{"formula": "cyclo-CH2CH2CHCHCH/Ti5Si3(0001) (Si/Ti termination)", "xc": "rev-vdW-DF2", "remark": "the program warned about an electronic state", "minimum adsorbate–surface C–Ti distance [Å]": 2.03, "minimum adsorbate–surface H–Ti distance [Å]": 1.97, "minimum adsorbate–surface C–Si distance [Å]": 2.13, "r_max(C–C), adsorbate-internal bonds [Å]": 1.56}